1. Sc4CuZnAl2 (R-3m): r2SCAN meta-GGA density of states at the Fermi energy 0.65 per eV per atom
2. triclinic Ba₂UOsO₈ (P1̄, no. 2): r2SCAN meta-GGA main component Vzz of the EFG tensor at Ba -10.6 ×10²¹ V/m², (Vxx − Vyy)/Vzz at the Ba site 0.15, absolute value of eQV_zz/h at the barium nucleus 60.7 MHz, highest-frequency Ba NQR line 30.5 MHz
3. rhombohedral Sc₃Hf₅As₈ (R3̄m, no. 166): r2SCAN meta-GGA Bader partial charge averaged over Sc sites 1.62 e, Bader partial charge averaged over Hf sites 1.77 e, Bader partial charge averaged over As sites -1.71 e
4. Ni3FeSe8 (C2/m): r²SCAN+rVV10 Ni 3d PDOS per atom integrated over occupied states 8.6, occupied Ni 3d band center relative to the Fermi level -2.84 eV, Fe 3d PDOS per atom integrated over occupied states 6.6, occupied Fe 3d band center relative to the Fermi level -2.68 eV, Se 4p PDOS per atom integrated over occupied states 4.3, occupied Se 4p band center relative to the Fermi level -3.69 eV